Calculated properties

According to r2SCAN+rVV10, BaZnO2 (space group Pbca) has an E_form of -2.2 eV per atom.
At the QSGW with the vertex level, Be1 Te2 Zn1 (space group I-42d, #122) shows a fundamental gap from vertex-corrected quasiparticle self-consistent GW of 3.26 eV and a minimum direct band gap from QSGW with vertex corrections of 3.34 eV.